First-principles data

HSE06 (partly with r²SCAN force constants) + T-matrix and Boltzmann transport run on 3C-carborundum in F-43m, No. 216, Mo_Si, neutral charge state, spin magnetic moment 2 μB (remark: the same calculation in r2SCAN missed its lab check; leaves out scattering by the defect's spin or reorientation; may not be converged in the phonon mesh; rough, as it's largely extrapolated to long waves; from a small supercell, whose images affect the defect strongly) finished: phonon thermal conductivity at 300 K and a defect density of 1 × 10²¹ cm⁻³ = 79.2 W m⁻¹ K⁻¹
HSE06 (partly with r²SCAN force constants) + T-matrix and Boltzmann transport run on elemental silicon, Br_Si, defects of charge +1 at 1 × 10²⁰ cm⁻³, no scattering by free electrons or holes (remark: the same calculation in r2SCAN missed its lab check on dopants that give free carriers; rough, as its electronic state depends on the k-points) finished: lattice thermal conductivity κL at 300 K in the mass-only approximation for defect scattering = 103 W m⁻¹ K⁻¹, κ_lat at 300 K with the defect modeled as a pure force-constant perturbation = 75.7 W m⁻¹ K⁻¹
PBEsol (partly with r²SCAN force constants) + T-matrix and Boltzmann transport run on gallium mononitride, O_i, charge state +1, 1 unpaired electron, free-carrier scattering neglected, defect concentration 1×10²⁰ cm⁻³, directionally averaged (remark: the same calculation in r2SCAN missed its lab check on dopants that give free carriers; the defect's scattering is probably a little low; leaves out scattering by the defect's spin or reorientation; from a small supercell, whose images affect the defect strongly) finished: phonon thermal conductivity kph at 300 K for a Casimir length of 20 nm = 16.0 W m⁻¹ K⁻¹, phonon thermal conductivity kph at 300 K for a Casimir length of 100 nm = 35.0 W m⁻¹ K⁻¹, phonon thermal conductivity kph at 300 K for a Casimir length of 1000 nm = 67.1 W m⁻¹ K⁻¹
r²SCAN + T-matrix and Boltzmann transport run on gallium monophosphide, Na_Ga, q = -2, no scattering by free electrons or holes (remark: this method missed its lab check on dopants that give free carriers; the defect's scattering is probably a little low) finished: 300 K lattice thermal conductivity at a defect density of 1E17 cm-3 = 103 W m⁻¹ K⁻¹, phonon heat conductivity for 1 × 10¹⁸ defects per cubic centimetre at 300 K = 94.1 W m⁻¹ K⁻¹, κ_lat(300 K) at a defect concentration of 1×10¹⁹ cm⁻³ = 66.0 W m⁻¹ K⁻¹, lattice thermal conductivity (LTC) with 1 × 10^20 defects/cm^3 at T = 300 K = 33.9 W m⁻¹ K⁻¹, phonon thermal conductivity at 300 K and a defect density of 1 × 10²¹ cm⁻³ = 13.6 W m⁻¹ K⁻¹
PBEsol (partly with r²SCAN force constants) + T-matrix and Boltzmann transport run on IGZO in R3m, No. 160, Fe_Ga, ordered model, q = +1, spin moment 4 μB, without phonon-carrier scattering, n_def = 1×10²⁰ cm⁻³ (remark: the same calculation in r2SCAN missed its lab check on dopants that give free carriers; the defect's scattering is probably a little low; leaves out scattering by the defect's spin or reorientation; the change in the bonds probably reaches beyond the atoms calculated; the real, disordered material conducts heat much less well) finished: phonon thermal conductivity normal to the c-axis at 300 K = 24.4 W m⁻¹ K⁻¹, κph(300 K) along c = 18.2 W m⁻¹ K⁻¹
HSE06 (partly with r²SCAN force constants) + T-matrix and Boltzmann transport run on α-Al2O3 in R-3c, interstitial C, charge +4, no free-carrier scattering, averaged over directions (remark: the same calculation in r2SCAN missed its lab check on dopants that give free carriers; the defect's scattering is probably a little low) finished: 300 K lattice thermal conductivity at a defect density of 1E17 cm-3 = 37.3 W m⁻¹ K⁻¹, phonon heat conductivity for 1 × 10¹⁸ defects per cubic centimetre at 300 K = 37.2 W m⁻¹ K⁻¹, κ_lat(300 K) at a defect concentration of 1×10¹⁹ cm⁻³ = 35.7 W m⁻¹ K⁻¹, lattice thermal conductivity (LTC) with 1 × 10^20 defects/cm^3 at T = 300 K = 27.7 W m⁻¹ K⁻¹, phonon thermal conductivity at 300 K and a defect density of 1 × 10²¹ cm⁻³ = 14.9 W m⁻¹ K⁻¹
HSE06 (partly with r²SCAN force constants) + T-matrix and Boltzmann transport run on gallium(III) antimonide, C_Sb, q = -1, no scattering by free electrons or holes (remark: the same calculation in r2SCAN missed its lab check on dopants that give free carriers; the defect's scattering is probably a little low) finished: 300 K lattice thermal conductivity at a defect density of 1E17 cm-3 = 40.8 W m⁻¹ K⁻¹, phonon heat conductivity for 1 × 10¹⁸ defects per cubic centimetre at 300 K = 40.4 W m⁻¹ K⁻¹, κ_lat(300 K) at a defect concentration of 1×10¹⁹ cm⁻³ = 37.4 W m⁻¹ K⁻¹, lattice thermal conductivity (LTC) with 1 × 10^20 defects/cm^3 at T = 300 K = 24.6 W m⁻¹ K⁻¹, phonon thermal conductivity at 300 K and a defect density of 1 × 10²¹ cm⁻³ = 9.75 W m⁻¹ K⁻¹
r²SCAN + T-matrix and Boltzmann transport run on C in Fd-3m, I on C's site, charge +1, no free-carrier scattering (remark: this method missed its lab check on dopants that give free carriers; rough, as it's largely extrapolated to long waves) finished: phonon thermal conductivity at 300 K and a defect density of 1 × 10²¹ cm⁻³ = 85.5 W m⁻¹ K⁻¹
HSE06 (partly with r²SCAN force constants) + T-matrix and Boltzmann transport run on aluminium antimonide, P_Al, uncharged (remark: the same calculation in r2SCAN missed its lab check; from a small supercell, whose images affect the defect strongly) finished: 300 K lattice thermal conductivity at a defect density of 1E17 cm-3 = 68.0 W m⁻¹ K⁻¹, phonon heat conductivity for 1 × 10¹⁸ defects per cubic centimetre at 300 K = 63.7 W m⁻¹ K⁻¹, κ_lat(300 K) at a defect concentration of 1×10¹⁹ cm⁻³ = 45.7 W m⁻¹ K⁻¹, lattice thermal conductivity (LTC) with 1 × 10^20 defects/cm^3 at T = 300 K = 18.4 W m⁻¹ K⁻¹, phonon thermal conductivity at 300 K and a defect density of 1 × 10²¹ cm⁻³ = 4.95 W m⁻¹ K⁻¹
r²SCAN + T-matrix and Boltzmann transport run on zinc-blende AlAs in F-43m, Hf on Al's site, charge +1, no free-carrier scattering (remark: this method missed its lab check on dopants that give free carriers; the defect's scattering is probably a little low) finished: 300 K lattice thermal conductivity at a defect density of 1E17 cm-3 = 99.6 W m⁻¹ K⁻¹, phonon heat conductivity for 1 × 10¹⁸ defects per cubic centimetre at 300 K = 93.2 W m⁻¹ K⁻¹, κ_lat(300 K) at a defect concentration of 1×10¹⁹ cm⁻³ = 66.4 W m⁻¹ K⁻¹, lattice thermal conductivity (LTC) with 1 × 10^20 defects/cm^3 at T = 300 K = 28.1 W m⁻¹ K⁻¹, phonon thermal conductivity at 300 K and a defect density of 1 × 10²¹ cm⁻³ = 9.11 W m⁻¹ K⁻¹
PBEsol (partly with r²SCAN force constants) + T-matrix and Boltzmann transport run on zinc-blende aluminum monophosphide, F_P, q = 0, F displaced into an interstitial–vacancy-like geometry, n_def = 1 × 10²⁰ cm⁻³ (remark: the same calculation in r2SCAN missed its lab check) finished: phonon thermal conductivity kph at 300 K for a Casimir length of 20 nm = 8.44 W m⁻¹ K⁻¹, phonon thermal conductivity kph at 300 K for a Casimir length of 100 nm = 14.5 W m⁻¹ K⁻¹, phonon thermal conductivity kph at 300 K for a Casimir length of 1000 nm = 22.4 W m⁻¹ K⁻¹
HSE06 (partly with r²SCAN force constants) + T-matrix and Boltzmann transport run on indium mononitride, Mg_In, -1 charge state, 1 × 10²⁰ defects per cm³, excluding scattering by free carriers, isotropic average (remark: the same calculation in r2SCAN missed its lab check on dopants that give free carriers; the defect's scattering is probably a little low) finished: phonon thermal conductivity kph at 300 K for a Casimir length of 20 nm = 10.4 W m⁻¹ K⁻¹, phonon thermal conductivity kph at 300 K for a Casimir length of 100 nm = 23.1 W m⁻¹ K⁻¹, phonon thermal conductivity kph at 300 K for a Casimir length of 1000 nm = 45.7 W m⁻¹ K⁻¹
r²SCAN + T-matrix and Boltzmann transport run on magnesium monoxide, S_O, charge q = 0, n_def = 1×10²⁰ cm⁻³ (remark: this method missed its lab check) finished: lattice thermal conductivity κL at 300 K in the mass-only approximation for defect scattering = 51.1 W m⁻¹ K⁻¹, κ_lat at 300 K with the defect modeled as a pure force-constant perturbation = 42.2 W m⁻¹ K⁻¹
r²SCAN + T-matrix and Boltzmann transport run on germanium, O_Ge, 1 x 10^20 uncharged defects per cm³, oxygen relaxed away from the ideal site (remark: this method missed its lab check; rough, as an atom is too loosely held to be harmonic; sensitive to a small gap between the defect's levels) finished: phonon thermal conductivity kph at 300 K for a Casimir length of 20 nm = 5.53 W m⁻¹ K⁻¹, phonon thermal conductivity kph at 300 K for a Casimir length of 100 nm = 8.75 W m⁻¹ K⁻¹, phonon thermal conductivity kph at 300 K for a Casimir length of 1000 nm = 12.5 W m⁻¹ K⁻¹
HSE06 (partly with r²SCAN force constants) + T-matrix and Boltzmann transport run on aluminium nitride, P_Al, off-centre P configuration, q = -2, n_def = 1 × 10^20 cm^-3, phonon–electron scattering omitted, directional avg. (remark: the same calculation in r2SCAN missed its lab check on dopants that give free carriers; the defect's scattering is probably a little low) finished: phonon thermal conductivity kph at 300 K for a Casimir length of 20 nm = 24.3 W m⁻¹ K⁻¹, phonon thermal conductivity kph at 300 K for a Casimir length of 100 nm = 43.7 W m⁻¹ K⁻¹, phonon thermal conductivity kph at 300 K for a Casimir length of 1000 nm = 62.5 W m⁻¹ K⁻¹
r²SCAN + T-matrix and Boltzmann transport run on cubic BAs in F-43m, interstitial O, neutral (remark: this method missed its lab check; rough, as an atom is too loosely held to be harmonic) finished: 300 K lattice thermal conductivity at a defect density of 1E17 cm-3 = 1440 W m⁻¹ K⁻¹, phonon heat conductivity for 1 × 10¹⁸ defects per cubic centimetre at 300 K = 1300 W m⁻¹ K⁻¹, κ_lat(300 K) at a defect concentration of 1×10¹⁹ cm⁻³ = 719 W m⁻¹ K⁻¹, lattice thermal conductivity (LTC) with 1 × 10^20 defects/cm^3 at T = 300 K = 213 W m⁻¹ K⁻¹, phonon thermal conductivity at 300 K and a defect density of 1 × 10²¹ cm⁻³ = 76.8 W m⁻¹ K⁻¹
r²SCAN + T-matrix and Boltzmann transport run on c-indium sesquioxide, Na_In, In(C2) site, charge q = 0, n_def = 1e20 cm⁻³ (remark: this method missed its lab check) finished: lattice thermal conductivity κL at 300 K in the mass-only approximation for defect scattering = 12.9 W m⁻¹ K⁻¹, κ_lat at 300 K with the defect modeled as a pure force-constant perturbation = 10.4 W m⁻¹ K⁻¹
r²SCAN + T-matrix and Boltzmann transport run on indium monophosphide, O_P, q = -1, no scattering by free electrons or holes (remark: this method missed its lab check on dopants that give free carriers; the defect's scattering is probably a little low) finished: 300 K lattice thermal conductivity at a defect density of 1E17 cm-3 = 64.0 W m⁻¹ K⁻¹, phonon heat conductivity for 1 × 10¹⁸ defects per cubic centimetre at 300 K = 62.3 W m⁻¹ K⁻¹, κ_lat(300 K) at a defect concentration of 1×10¹⁹ cm⁻³ = 51.4 W m⁻¹ K⁻¹, lattice thermal conductivity (LTC) with 1 × 10^20 defects/cm^3 at T = 300 K = 28.8 W m⁻¹ K⁻¹, phonon thermal conductivity at 300 K and a defect density of 1 × 10²¹ cm⁻³ = 13.3 W m⁻¹ K⁻¹
PBEsol (partly with r²SCAN force constants) + T-matrix and Boltzmann transport run on alpha-gallia in R-3c, No. 167, As_Ga, +2 charge state, 1 × 10²⁰ defects per cm³, excluding scattering by free carriers, isotropic average (remark: the same calculation in r2SCAN missed its lab check on dopants that give free carriers) finished: lattice thermal conductivity κL at 300 K in the mass-only approximation for defect scattering = 15.2 W m⁻¹ K⁻¹
HSE06 (partly with r²SCAN force constants) + T-matrix and Boltzmann transport run on zinc-blende GeSi in F-43m, interstitial Al, ordered model, charge +1, no free-carrier scattering, 1e20 defects/cm³ (remark: the same calculation in r2SCAN missed its lab check on dopants that give free carriers; from a small supercell, whose images affect the defect strongly; the real, disordered material conducts heat much less well) finished: phonon thermal conductivity kph at 300 K for a Casimir length of 20 nm = 8.26 W m⁻¹ K⁻¹, phonon thermal conductivity kph at 300 K for a Casimir length of 100 nm = 18.0 W m⁻¹ K⁻¹, phonon thermal conductivity kph at 300 K for a Casimir length of 1000 nm = 37.8 W m⁻¹ K⁻¹
HSE06 (partly with r²SCAN force constants) + T-matrix and Boltzmann transport run on zinc-blende boron nitride, Sn_B, defects of charge +1 at 1 × 10²⁰ cm⁻³, no scattering by free electrons or holes (remark: the same calculation in r2SCAN missed its lab check on dopants that give free carriers; the defect's scattering is probably a little low; from a small supercell, whose images affect the defect strongly) finished: κ_lat at 300 K with the defect modeled as a pure force-constant perturbation = 482 W m⁻¹ K⁻¹
HSE06 (partly with r²SCAN force constants) + T-matrix and Boltzmann transport run on gallium monoarsenide, C_As, defects of charge -1 at 1 × 10²⁰ cm⁻³, no scattering by free electrons or holes (remark: the same calculation in r2SCAN missed its lab check on dopants that give free carriers; the defect's scattering is probably a little low) finished: κ_lat at 300 K with the defect modeled as a pure force-constant perturbation = 35.4 W m⁻¹ K⁻¹
HSE06 (partly with r²SCAN force constants) + T-matrix and Boltzmann transport run on beta-Si3N4 in P63/m, Fe on Si's site, charge -2, 4 unpaired electrons, no free-carrier scattering, averaged over directions (remark: the same calculation in r2SCAN missed its lab check on dopants that give free carriers; the defect's scattering is probably a little low; leaves out scattering by the defect's spin or reorientation; may not be converged in the phonon mesh; rough, as it's largely extrapolated to long waves; this method makes the pure crystal's conductivity far too high) finished: phonon thermal conductivity at 300 K and a defect density of 1 × 10²¹ cm⁻³ = 27.6 W m⁻¹ K⁻¹
HSE06 (partly with r²SCAN force constants) + T-matrix and Boltzmann transport run on monoclinic HfO2 in P21/c, H on O's site, threefold O site, charge -1, H relaxed off the site, no free-carrier scattering, 1e20 defects/cm³, averaged over directions (remark: the same calculation in r2SCAN missed its lab check on dopants that give free carriers; the defect's scattering is probably a little low; the change in the bonds probably reaches beyond the atoms calculated; the host's anharmonic force constants fit less well than usual; rough, as an atom is too loosely held to be harmonic) finished: κ_lat at 300 K with the defect modeled as a pure force-constant perturbation = 9.69 W m⁻¹ K⁻¹
HSE06 (partly with r²SCAN force constants) + T-matrix and Boltzmann transport run on rutile germanium oxide, C_O, charge state 0, defect concentration 1×10²⁰ cm⁻³, orientational average (remark: the same calculation in r2SCAN missed its lab check; the change in the bonds probably reaches beyond the atoms calculated) finished: lattice thermal conductivity κL at 300 K in the mass-only approximation for defect scattering = 52.3 W m⁻¹ K⁻¹, κ_lat at 300 K with the defect modeled as a pure force-constant perturbation = 45.9 W m⁻¹ K⁻¹